When Al₃Ga₂InSb₆ in R3 is calculated with PBEsol, the theoretical E_gap is 0.29 eV.

When PdPt₂Ta (100) in Pmmn (13.6 Å thick) is calculated with HISS, the theoretical E_gap is 0.00 eV.

When Al₂Cu₂Co (110) in I4mm (6.3 Å thick) is calculated with HISS, the theoretical E_gap is 0.00 eV.

We ran PBEsol on the (11-20) surface of Hf2GaN in R-3m (9.5 Å film) and found that its theoretical E_gap is 0.00 eV.

When AgSbS₂ (100) in Pnma (12.4 Å thick) is calculated with HISS, the theoretical E_gap is 1.57 eV. Experiment gives bulk AgSbS2 (phase not stated) a band gap of 1.72 eV.

We ran TASK on As2S3 in C2 and found that its theoretical E_gap is 1.13 eV. As measured, As2S3 (amorphous, glass) has a band gap of 2.5 eV.

When NaIO₃ in Pnma is calculated with HSEsol, the theoretical E_gap is 5.17 eV.

When Ba2HfZrS6 in P4mm is calculated with vdW-DF-cx, the theoretical E_gap is 0.40 eV.